First-principles data

Formula; Space group; Theory; Remark; Highest-frequency Γ mode without LO–TO splitting [1/cm]
IrPdZnSn; #119; SevenNet-0 (machine-learned potential); without LO-TO splitting; 148
Sb4STe5; C2/m; rVV10; without LO-TO splitting; 165
Pt5NiGe4; #38; MACE-MPA-0 (machine-learned potential); without LO-TO splitting; 237
ordered Hg0.5Zn0.5Se0.25Te0.75; #156; Stillinger-Weber (force field); without LO-TO splitting; 272